DFT results

crystal & space group & functional & bulk elastic modulus [GPa] \\
\hline
Fe5 Si3 Zr1 & No. 62 & r2SCAN & 153 \\
TiTaRu2 & Fm-3m & r2SCAN & 251 \\
Al1 Mg1 Sc3 & No. 63 & PBEsol & 65 \\
CaBi2O4 & C2/m & r2SCAN & 50 \\